{"compound": "In₉Mg₂Sr₃", "space_group": "C2/m", "system": "silicon incorporated on the indium sublattice (8-fold site), 1 in every 18 substituted", "method": "DFT-r2SCAN", "electronic density of states near the Fermi level (within about 0.4 eV) [states/eV per atom]": 0.369}
{"compound": "IrTaSi", "space_group": "Pnma", "system": "bismuth incorporated on the iridium sublattice, 1 in every 8 substituted", "method": "DFT (LDA)", "electronic density of states near the Fermi level (within about 0.4 eV) [states/eV per atom]": 0.449}
{"compound": "Mn₂NiCo", "space_group": "P4/mmm", "method": "BLYP", "electronic density of states near the Fermi level (within about 0.4 eV) [states/eV per atom]": 0.724, "spin polarization near the Fermi level [%]": 35.85, "highest spin moment of any atom [μ_B]": 3.330}
{"compound": "BiCoLa₂Ca", "space_group": "P4/mmm", "system": "neutral calcium antisite on the lanthanum site, cell size N_atoms = 30", "method": "HSE12", "electronic density of states near the Fermi level (within about 0.4 eV) [states/eV per atom]": 0.435}
{"compound": "Pt3Au", "space_group": "Pmmm", "method": "DFT-HSE06", "electronic density of states near the Fermi level (within about 0.4 eV) [states/eV per atom]": 0.879}
{"compound": "RhMo₃Nb₄", "space_group": "Pmmm", "system": "tungsten incorporated on the niobium sublattice (next to 4 Mo and 4 Rh), 1 in every 16 substituted", "method": "DFT-r2SCAN", "electronic density of states near the Fermi level (within about 0.4 eV) [states/eV per atom]": 0.649}
{"compound": "W4Ni9", "space_group": "R-3m", "method": "DFT-r2SCAN", "electronic density of states near the Fermi level (within about 0.4 eV) [states/eV per atom]": 1.099}
{"compound": "PbSnZnRh₄Fe", "space_group": "I-4m2", "method": "DFT-r2SCAN", "electronic density of states near the Fermi level (within about 0.4 eV) [states/eV per atom]": 0.472, "spin polarization near the Fermi level [%]": -41.93, "maximum zone-centre phonon frequency ω_max of the modelled cell [cm^-1]": 222.2, "highest spin moment of any atom [μ_B]": 3.419, "enthalpy of mixing ΔH_mix from the P4/mmm end members FeRh₄ZnPb₂ and FeRh₄ZnSn₂ [meV/atom]": 1.966}
{"compound": "AlPtCoIr", "space_group": "P4mm", "system": "germanium incorporated on the aluminum sublattice, 25% Ge-doped", "method": "HISS", "electronic density of states near the Fermi level (within about 0.4 eV) [states/eV per atom]": 0.219, "spin polarization near the Fermi level [%]": -11.98, "net spin magnetisation per cell [μ_B]": 10.71, "highest spin moment of any atom [μ_B]": 2.553}
{"compound": "CoLa₂Si", "space_group": "R3m", "system": "yttrium incorporated on the lanthanum sublattice (site 1 of 2), 1 in every 14 substituted", "method": "vdW-DF2", "electronic density of states near the Fermi level (within about 0.4 eV) [states/eV per atom]": 1.172}
{"compound": "Zn₃Ba₄", "space_group": "R-3m", "system": "neutral barium monovacancy (7-fold site), cell size N_atoms = 28", "method": "DFT-r2SCAN", "electronic density of states near the Fermi level (within about 0.4 eV) [states/eV per atom]": 1.020}
{"compound": "Mo₂NbTaC₂", "space_group": "P3m1", "system": "neutral carbon monovacancy (next to 3 Mo and 3 Ta), cell size N_atoms = 24", "method": "DFT (LDA)", "electronic density of states near the Fermi level (within about 0.4 eV) [states/eV per atom]": 0.559}
{"compound": "SnGe₃Si", "space_group": "R3m", "system": "phosphorus incorporated on the tin sublattice (site 1 of 2), 1 in every 6 substituted", "method": "DFT-HSE06", "electronic density of states near the Fermi level (within about 0.4 eV) [states/eV per atom]": 0.138}
{"compound": "Pd₈Pt₄TiZr₃", "space_group": "I4/mmm", "method": "r2SCAN+SOC", "remark": "doubtful: the average over energy may be far from the value at the Fermi level itself, and can even change the other way", "electronic density of states near the Fermi level (within about 0.4 eV) [states/eV per atom]": 0.476}
{"compound": "Al₃RuHf₂", "space_group": "R-3m", "system": "neutral aluminum antisite on the hafnium site, cell size N_atoms = 24", "method": "DFT-PBEsol", "electronic density of states near the Fermi level (within about 0.4 eV) [states/eV per atom]": 0.721}
{"compound": "Ti₂ZrHf₅N₄", "space_group": "P1", "system": "fluorine incorporated on the nitrogen sublattice (next to 3 Hf, 2 Ti and 1 Zr), 1 in every 12 substituted", "method": "WC", "electronic density of states near the Fermi level (within about 0.4 eV) [states/eV per atom]": 0.496}